Simulation summary

LuTlS2 (space group No. 166)
functional: r²SCAN
mean longitudinal polar phonon: 27 meV

GaSi3C3N (space group Pm)
functional: r²SCAN
mean longitudinal polar phonon: 109 meV

Mg2Al2Se3S2 (space group P-3m1)
functional: r2SCAN+rVV10 and r2SCAN
mean longitudinal polar phonon: 42 meV

Li2B2Se5 (space group No. 15)
functional: r²SCAN
mean longitudinal polar phonon: 40 meV

T2-Al2MgC2 (space group No. 164)
functional: r²SCAN
mean longitudinal polar phonon: 73 meV

SrTeS3 (space group Pna21)
functional: r2SCAN+rVV10 and r2SCAN
mean longitudinal polar phonon: 28 meV

HgNa2O2 (space group No. 139)
functional: r²SCAN
mean longitudinal polar phonon: 45 meV

AlCuSiSe4 (space group No. 82)
functional: r²SCAN
mean longitudinal polar phonon: 40 meV

AgDyTe2 (space group No. 113)
functional: r2SCAN+rVV10 and r2SCAN
mean longitudinal polar phonon: 18 meV

SrZrN2 (space group R-3m)
functional: r²SCAN
mean longitudinal polar phonon: 64 meV

AlPSe4 (space group No. 15)
functional: r2SCAN+rVV10 and r2SCAN
mean longitudinal polar phonon: 44 meV

MoTeSe (space group R3m)
functional: r2SCAN+rVV10 and r2SCAN
mean longitudinal polar phonon: 28 meV